Calculated properties

r²SCAN gives Be migration by the interstitial mechanism in Ti2AlC [P63/mmc] a transition-state beryllium magnetic moment of 0 μB, a transition-state relaxation volume of 6.1 Å3, a d_min(Be-Al) at the TS of 2.17 angstrom and a d_min(Be-Ti) at the TS of 2.54 angstrom.

r²SCAN predicts that Be interstitial in a-Ti42Si8N50 (starting positions at the largest voids, after relaxation, mean over sites) (remark: a learned potential made the glass) has a local magnetic moment of Be in the relaxed position of 0 μB and a minimum interatomic distance to Be at its resting site of 1.66 angstrom.